| Compound | Space group | Case | Theory | Remark | Result |
|---|---|---|---|---|---|
| S-modified Mo(100) (1.3 S nm⁻² added to the bare surface) | - | recoil ejection of S from the surface, outermost surface S, 5-fold coordinated to Mo, one run after a 7.391 eV kick straight out along the normal, lateral cell area 0.79 nm², 0 K | r2SCAN molecular dynamics | - | magnetization integrated over the atomic spheres of the S at 8.2 fs 0.00 Bohr magnetons; magnetization integrated over the atomic spheres of the S at 17.5 fs 0.00 Bohr magnetons; magnetization integrated over the atomic spheres of the S at 26.94 fs 0.01 Bohr magnetons; magnetization integrated over the atomic spheres of the S at 41.97 fs 0.66 Bohr magnetons; magnetization integrated over the atomic spheres of the S at 62.26 fs 0.82 Bohr magnetons; magnetization integrated over the atomic spheres of the S at 87.19 fs 0.91 Bohr magnetons |
| Zr atom occupying an Ti site in amorphous TiB2 | - | site-averaged | PBEsol on r2SCAN geometries | not checked against measurements; a learned potential made the glass; sites were chosen for an easy hop of the host's atom | binding energy with an adjacent titanium vacancy, positive when binding is favorable 0.15 eV; migration barrier into a neighboring Ti vacancy 1.61 eV; Ea(vacancy hop) − Ea(Ti self-hop), from barrier difference minus vacancy binding -0.28 eV |
| Si0.5Ge0.5(001)-2×1 (clean) | - | band of the Si-Si stretch of SiH3 bonded to Si (mixed with the motion of the slab's own bonds; one mode per cell) at the reacting site after the step Si2H6(g) → Si2H5* + H* (at the two atoms of one dimer (bare Si and bare Si)), cell covering 2.5 square nanometres | GGA-PBEsol | not checked against measurements; the product may have lower forms | infrared intensity per cell for polarization perpendicular to the surface 0.1 km/mol |
| the aqueous cleavage of the Si-N bond of SiF3-NHSiF3 (a cluster model of silicon nitride) by water (helped by H3PO4) | - | 3 further explicit waters, etchant at 1 mol/L, associative path | ωB97M-V/SMD//B3LYP-D4 | this method missed its lab check; no saddle was found, so a constrained structure stands in for it | relative Gibbs energy of TS1 (Si-O formation, 25 °C, separated reactants taken as zero) 28.1 kJ mol⁻¹ |
| RhF6 on C2H5/Rh(111) at a precoverage of 5.0 C2H5/nm² | - | 1.01 nm² of surface per periodic cell | RPBE//rev-vdW-DF2 | the same calculation in rev-vdW-DF2 missed its lab check on clean surfaces | adsorbate binding energy (negative = attractive) -2.27 eV; weakening of adsorption relative to the clean surface (positive if weaker) 0.79 eV |
| N on O's site with added H near the interface of amorphous Al2O3 on amorphous In3GaZn2O8 | - | 2.4 Å into the amorphous In3GaZn2O8 from interface 1 | r²SCAN | one site in one model; shallow levels aren't counted; the passivant doesn't stay bonded at the defect; includes a wider rearrangement of the stack; a more oxidized form may be more stable; its depth differs with its charge | stable charge state q at EF = EV (amorphous In3GaZn2O8) 6 e; stable charge state at the CBM of amorphous In3GaZn2O8 0.00 e |
| CoCp(CO)2 adsorbed on GaN(0001), with OH on three in four of the top Ga atoms and H2O on the rest | - | non-dissociative adsorption, θ = 0.95 nm⁻² | RPBE-D3//r2SCAN+rVV10 | not checked against measurements; the slab has an unscreened polarization field; the surface is metastable, as it has a lower form | electronic adsorption energy ΔE_ads, exothermic negative -0.56 eV |
| GaF3(01-12) at its fivefold site | - | reaction Ga* + 3 F* + H2(g) → Ga vacancy + GaHF2(g) + HF(g) at a top Ga atom (originally bonded to 5 F), 2.01 nm² cell | ωB97M-V//r2SCAN+rVV10 | r2SCAN+rVV10 missed its lab check on which materials etch | overall energy of reaction per atom etched 4.76 eV |
| HfO4Si | I41/amd | P–vacancy defect pair (P_Si–v_O), charge 0, spin 1/2, about Cs symmetry, nucleus: O with 1 P at 1.61 Å and 2 Hf at 2.25 to 2.31 Å, 2.25 Å from the atom with the most spin | HSE | this charge is never the stable one | ¹⁷O principal hyperfine coupling constant (smallest in magnitude) 6.96 MHz; intermediate-magnitude principal value of the ¹⁷O hyperfine tensor 7.74 MHz; largest-magnitude principal value of the ¹⁷O hyperfine tensor 8.85 MHz; core-polarisation term of the isotropic ¹⁷O HFCC -1.51 MHz |
| adsorbed CH3NH on Al/Ru-terminated RuAl(110) | - | - | rev-vdW-DF2 | - | minimum adsorbate–surface N–Ru distance 2.11 angstrom; intra-adsorbate C–H bond length 1.10 angstrom; intra-adsorbate C–N bond length 1.48 angstrom; intra-adsorbate N–H bond length 1.03 angstrom |
| titanium boride (TiB2) | P6/mmm | vacancy-mediated migration of Be, Ti-site species + V_Ti pair, chemical-potential range cut off by elemental precipitation or spontaneous vacancies, stability against other compounds not imposed | PBEsol on r2SCAN geometries | the same calculation in r2SCAN missed its lab check; may not be converged with the cell's size; diffusion in real samples may be far faster | Ea for diffusion, equilibrium cv, Ti-rich 10.54 eV; Ea for diffusion, equilibrium cv, B-rich 7.15 eV |
| gas-phase dissociation RuH(iPr-amd)(CO)2⁺ → RuH(iPr-amd)(CO) + CO⁺ | - | iPr-amd: N,N'-diisopropylacetamidinato | ωB97M-V//ωB97X-D3(BJ) | not checked against measurements | reaction energy for dissociation at 0 K 9.27 eV |